First-principles data

formula & space group & theory & r2SCAN gap without SOC [eV] \\
\hline
Cs2RbTlI4 & P2/m & r2SCAN & 3.85 \\